1. U₂PH₂S [P3̄m1]: r2SCAN V/N 15.9 A^3/atom
2. Ni6OF11 [Amm2]: r2SCAN+U V/N 11.1 A^3/atom
3. 3R-Ta2CS2 [R-3m]: r2SCAN+rVV10 V/N 16.0 A^3/atom
4. Zn₂SrSi₂ [P4/nmm]: r2SCAN V/N 19.0 A^3/atom